DFT results

CaO(100)/GeAsSe(001) heterojunction; r2SCAN+rVV10 with HSE06 band edges; barrier height for holes going from CaO to GeAsSe 0.351 eV; barrier height for electrons going from GeAsSe to CaO 3.39 eV
AlF3(0001)/Nb2O5(100) heterojunction; r2SCAN+rVV10 with HSE06 band edges; barrier height for holes going from AlF3 to Nb2O5 -2.80 eV; barrier height for electrons going from Nb2O5 to AlF3 3.84 eV
P4/nmm LaOF(100) on C2/m Ga2O3(100); r2SCAN+rVV10 with HSE06 band edges; barrier height for holes going from LaOF to Ga2O3 0.547 eV; barrier height for electrons going from Ga2O3 to LaOF 2.77 eV
Fm-3m CaF2(111) on Fm-3m LiF(100); r2SCAN+rVV10 with HSE06 band edges; barrier height for holes going from CaF2 to LiF -0.148 eV; barrier height for electrons going from LiF to CaF2 -2.50 eV
cubic ZnS(100)/Ta3N5(110) heterojunction; r2SCAN+rVV10 with HSE06 band edges; barrier height for holes going from ZnS to Ta3N5 0.563 eV; barrier height for electrons going from Ta3N5 to ZnS 1.73 eV
Fm-3m BaS(100) on P-3m1 CaCd2Sb2(10-11); r2SCAN+rVV10 with HSE06 band edges; barrier height for holes going from BaS to CaCd2Sb2 -2.43 eV; barrier height for electrons going from CaCd2Sb2 to BaS 0.0558 eV
HfS2(0001)/SrSiO3(10-1) heterojunction; r2SCAN+rVV10 with HSE06 band edges; barrier height for holes going from HfS2 to SrSiO3 2.41 eV; barrier height for electrons going from SrSiO3 to HfS2 -2.20 eV
Pmc21 InGaN2(010) [wurtzite (10-10)] on Pmc21 AlInN2(010) [wurtzite (10-10)]; r2SCAN+rVV10 with HSE06 band edges; barrier height for holes going from InGaN2 to AlInN2 0.358 eV; barrier height for electrons going from AlInN2 to InGaN2 -0.562 eV
ZnF2(100)/BeTe(110) heterojunction; r2SCAN+rVV10 with HSE06 band edges; barrier height for holes going from ZnF2 to BeTe -4.88 eV; barrier height for electrons going from BeTe to ZnF2 -1.11 eV
GdScO3(100)/SrTiO3(110) heterojunction; r2SCAN+rVV10 with HSE06 band edges (remark: 4f levels left out); barrier height for holes going from GdScO3 to SrTiO3 -0.205 eV; barrier height for electrons going from SrTiO3 to GdScO3 2.74 eV
NaF(100)/RbPrSe2(10-14) heterojunction, fit 2; r2SCAN+rVV10 with HSE06 band edges (remark: 4f levels left out); barrier height for holes going from NaF to RbPrSe2 -4.65 eV; barrier height for electrons going from RbPrSe2 to NaF 1.67 eV
P4/nmm LaOBr(001) on Pm-3m BaSnO3(100); r2SCAN+rVV10 with HSE06 band edges; barrier height for holes going from LaOBr to BaSnO3 -1.86 eV; barrier height for electrons going from BaSnO3 to LaOBr 0.580 eV